Simulation summary

Within PBEsol on HSE06 geometries, the (Si_Ga–V_Ga) defect complex in wurtzite GaN (charge -1, spin 1/2, about C1 symmetry, nucleus: Ga with 4 N at 1.92 to 1.96 Å, 1.92 Å from the atom with the most spin, the lower in isotropic coupling's size of 2 such) is found to have a ⁶⁹Ga quadrupole coupling constant of 13.6 MHz and a site spin magnetisation (Voronoi-cell integration) of -0.003 electrons.